DFT results

When CCHCHC* → 2 CHC* on Ru(101̄5) is calculated with harmonic transition-state theory on optB88-vdW//rev-vdW-DF2 (remark: the same calculation in rev-vdW-DF2 missed its lab check on barriers), the log10 of the rate constant of the forward reaction in s⁻¹ at 200 °C is 5.0, the log10 of the rate constant of the forward reaction in s⁻¹ at 300 °C is 6.4, the log10 of the rate constant of the forward reaction in s⁻¹ at 400 °C is 7.5 and the lg(k_rev/s⁻¹) at 300 °C, site-normalised, unit coverages is 0.2.